## (2×1)-reconstructed Ge(100) surface with each dimer capped by one OH and one H and all OH on the same side of the row, band of the Ge-O stretch of OH bonded to Ge (2 modes per cell) at the reacting site after the step O-H* + SiMe3(NMe2) → O-SiMe3* + HNMe2, 1.3 nm² per periodic cell
r²SCAN+rVV10 results
remark: not checked against measurements; this method's intensities are noisy on Si and Ge, and weak ones by twofold or more; the product may have lower forms
infrared intensity per cell for polarization perpendicular to the surface: 37 km/mol